Simulation summary

Crystal; Space group; System; Method; DOS within ~0.4 eV of EF [states/eV per atom]
ordered Mg0.25Zn0.75Cu; P4/mmm, No. 123; -; r²SCAN; 0.247
C11b Ti2Pd; -; Ru_{Ti}, 1-in-18 replacement; GAM; 0.912
ScZn2; P63/mmc; In substituting for Zn (6-fold site), 1 in 24; HISS; 0.513
L12 NbRh3; -; Sn_{Nb}, 25% Sn doping; PBEsol; 0.703
SrPd2Ga3; P6/mmm, No. 191; -; PBEsol; 0.486
TaNbVC2; R3m, No. 160; Si_{C} (next to 3 Ta and 3 V), 1-in-14 replacement; r²SCAN; 0.407
Re3SnS4Te4; R3m; Se substituting for S (next to 3 Re), 1 in 16; r²SCAN; 0.394
Pt2Te3; R-3c; -; HSE06; 0.396
post-perovskite CaIrO3; -; -; TM; 0.529
TaMo4CN4; P3m1, No. 156; -; r²SCAN; 0.396
Pd5AuAg2; Pbam, No. 55; neutral Vac_{Ag}, supercell size: 32 atoms; r²SCAN+SOC; 0.878
Ag8Ga; I4/mmm, No. 139; -; LDA; 0.279